SrAcFe3O7 (P21)
functional: r2SCAN+U
net magnetic moment μ: 0.00 μ_B/atom

ZrGe3 (No. 51)
functional: DFT (r2SCAN)
formation energy from the elements: -0.34 eV atom⁻¹

Co6Si2B (No. 189)
functional: DFT (r2SCAN)
volume: 10.0 Å³/atom

La2O2Se (No. 139)
functional: r2SCAN+rVV10
formation energy from the elements: -3.43 eV atom⁻¹